{"formula": "orthorhombic Al1 Ca1 Ga2 In1 Ir1(001) slab", "sg": "Pmma", "case": "film thickness 21.3 Å", "xc": "OFR2", "work function [eV]": 3.16}
{"formula": "triclinic Mo1 Ti5(001) slab", "sg": "P-1", "case": "film thickness 6.6 Å", "xc": "DFT-PBEsol", "work function [eV]": 4.37}
{"formula": "TiFePt2", "sg": "I4/mmm", "case": "(100) surface, 7.7 Å film", "xc": "DFT (LDA)", "remark": "doubtful", "work function [eV]": 4.91}
{"formula": "monoclinic Ca1 Ni3 Sb2(100) slab", "sg": "C2/m", "case": "film thickness 21.3 Å", "xc": "TASK", "work function [eV]": 3.58}